At the LAK with a full core hole on r2SCAN geometries level, an O atom (neighbours Ga at 1.81 Å (which has 4 O), Ga at 1.88 Å (4 O), Ga at 1.88 Å (5 O)) in a-GaZnO (Ga:Zn = 5:1) (pristine structure from quench run 5, 1 eV line broadening, absolute energy scale set by the measured peak of ZnO) (remark: such values missed their lab check; a learned potential made the glass) shows an onset of the O K-edge absorption (where the cross-section reaches 0.25 Mb) of 533.08 eV, a centroid of the O K-edge absorption (over 528 to 548 eV) of 539.07 eV and a peak energy of the O K-edge absorption (the only peak) of 536.1 eV.
At the r2SCAN+rVV10 level, a Si atom (bonded to 4 O) of intact adsorbed Si(OEt)4 on a-Al2O3 (7.2 OH/nm²) (surface coverage 0.45 nm⁻²) (remark: one small patch, and a learned potential made the glass; the surface is metastable, as it has a lower form) shows a shortest bond length Si-O of 1.61 Å, a longest bond length Si-O of 1.67 Å and a height above the adsorbate-free surface's top heavy atom of 0.7 Å.
According to r2SCAN-D4/SMD//B3LYP-D4, the aqueous reaction HCl + GeF3(NH2) → NH3 + GeF3Cl (undissociated molecules at 1 mol/L in pure water, no explicit solvent) (remark: checked against only a few measurements) has a Gibbs energy of reaction at 25 °C of -16.0 kJ/mol.
According to DFT (PBEsol), RuAl(110) / SiO2(0001) α-quartz (O-terminated) coincidence interface containing interstitial B (1 solute per 1.26 nm², 10:6 surface unit cell match, twist angle 0°, SiO2 strain 1.1% and -1%) (remark: the same calculation in r2SCAN missed its lab check; an idealized interface, with no sites tried inside the SiO2; the partner has distorted; the fracture surfaces are metastable; a lower, rearranged form isn't counted; the interface was relaxed in a higher electronic state; on the faces it's nearly two separate defects; the conductor would break within itself first; the bare oxygen-rich face may have a lower form) has a Rice-Wang change in the work of separation per solute atom (negative if embrittling) (solute on the RuAl fracture surface) of -0.55 eV.
At the PBEsol ΔSCF on r2SCAN+rVV10 geometries level, a surface O atom (bonded to Hf, and to Ta of the adsorbate; accepting an H bond from O; level with the adsorbate-free surface's top heavy atom) beside the adsorbed product of the step O-Ta(NtBu)(NEt2)2* + H2O → O-Ta(NtBu)(NEt2)(OH)* + HNEt2 (earlier: Ta(NtBu)(NEt2)3 binds at O-H and loses NEt2 as HNEt2) on HfO2(-111) (monoclinic, hydroxylated, 2.3 terminal OH nm⁻² + 2.3 bridging OH nm⁻²) (surface coverage 0.76 nm⁻²) (remark: its lab check passed, but had no case like this; the product may have lower forms) shows a core-level O 1s binding energy (from the vacuum level of the adsorbate-free surface, calibrated to one measured line) of 535.64 eV and a core-level O 1s binding-energy shift (relative to the substrate's own line) of 0.30 eV.
According to PBEsol ΔSCF on r2SCAN geometries, Be on Ga's site next to F on O's site in beta-Ga2O3 [C2/m] (charge 0, on the Ga site with 4 O at 1.84 to 1.87 Å and the O site with 3 Ga at 1.84 to 1.94 Å, atom: O with 1 Be at 1.61 Å and 3 Ga at 2.03 to 2.07 Å, 1.6 Å from the defect) (remark: such values missed their lab check) has a core-level O 1s binding-energy shift (relative to the same site in the perfect crystal) of -0.33 eV and a core-level O 1s binding-energy shift (relative to the mean over O's sites in the perfect crystal) of -0.22 eV.
According to DFT (PBEsol), the band of the Si-O stretch of OH bonded to Si (one mode per cell) at the reacting site before the step O-H* + SiMe3(NMe2) → O-SiMe3* + HNMe2 on α-quartz SiO2(10-10) surface with 7.6 vicinal silanols/nm² (simulation cell of 1.3 nm²) has a mean length of the stretching bonds of 1.646 Å.
At the r2SCAN+rVV10 level, the removal of one surface atom as GaH(g) on H-adsorbed GaAs(110) (θ = 1.5 H/nm², initially adsorbate-free surface) (cell area 1.35 nm²) (remark: not checked against measurements; an upper bound) shows a removal energy (at the easiest site found, with any ligands taken from the surface) of 3.81 eV.
According to r2SCAN+rVV10//rev-vdW-DF2, Pt(CH3)2(CO)2 adsorbed on silicon-terminated PtSi(011) (lattice axes b < a < c) with a precoverage of 2.5 H per nm² (A = 1.58 nm²) (remark: the same calculation in rev-vdW-DF2 missed its lab check on clean surfaces; it may split as it lands) has an adsorption energy (negative if bound) of -1.60 eV and a change in adsorption energy from the clean surface (positive if weaker) of 0.04 eV.
According to r2SCAN molecular dynamics, the recoil ejection of Zn from the surface of rearranged form of amorphous InGaZnO4 with OH, then modified (OH replaced by Cl: 3.4 per nm²) (kick along the outward normal to the Zn atom, which has 3 Zn-O and 1 Zn-Cl bonds to the surface and lies 1.79 Å below the highest atom, 1.16 nm² cell at 0 K) (remark: not checked against measurements; a learned potential made the glass) has an outward kinetic energy left to the ZnO once it has escaped (estimated after a recoil of 14.59 eV) of 1.04 eV and an outward kinetic energy left to the ZnO once it has escaped (estimated after a recoil of 17.26 eV) of 4.74 eV.
At the r2SCAN+rVV10 level, the reaction SbH3(g) → SbH2* + H* (dissociative adsorption; SbH2 goes to the Al atom and H to the As atom) at two bonded surface atoms (bare Al and bare As) on bare (110) face of AlAs (simulation cell of area 1.36 nm²) (remark: not checked against measurements) shows an adsorption energy before reaction (negative if bound) of -0.78 eV, a reaction energy (from the separated reactants to the product) of -0.37 eV and a reaction energy (from the separated reactants to the product, at the best site found) of -1.14 eV.
According to HSE06 hybrid DFT, a technetium atom occupying a magnesium lattice site in rock salt magnesium oxide (spin state with total moment 2 μB for defect charge +3 and 3 μB for defect charge +2) (remark: such values missed their lab check) has a relaxation energy (charge +3, from the geometry of charge +2) of 1.06 eV, a Huang Rhys factor (charge +3, from the geometry of charge +2) of 13, an effective phonon energy (charge +3, along the +3/+2 configuration coordinate) of 76 meV, a relaxation energy (charge +2, from the geometry of charge +3) of 1.13 eV, a Huang Rhys factor (charge +2, from the geometry of charge +3) of 14 and an effective phonon energy (charge +2, along the +3/+2 configuration coordinate) of 74 meV.